With DFT-r2SCAN, we obtain for N on Si's site with added H near the interface of pseudomorphic Si0.75Ge0.25 on Si(001) (0.3 Å into the Si0.75Ge0.25 from interface 1) (remark: one site in one model; the passivant doesn't stay bonded at the defect; this method missed its lab check) a Ge-H bond length (charge state 0) of 1.516 Å, a harmonic Ge-H stretch wavenumber (charge state 0) of 2157 cm-1, an anharmonic Ge-H stretch wavenumber (charge state 0) of 2051 cm-1, a harmonic Ge-D stretch wavenumber (charge state 0) of 1536 cm-1 and an anharmonic Ge-D stretch wavenumber (charge state 0) of 1484 cm-1.